DFT results

Task: estimate the r2SCAN+rVV10 result for Al₄Te₄BrClI₂ (space group No. 1) (remark: doubtful: it includes the strain energy of another functional's geometry).
Answer: ΔEf -0.88 eV/atom

Task: estimate the DFT-HSE06 result for Rb substituting for Sr (6-fold site) in Sr2MoO5 (space group C2/m) (1 in 8).
Answer: substitution energy E_sub 4.31 eV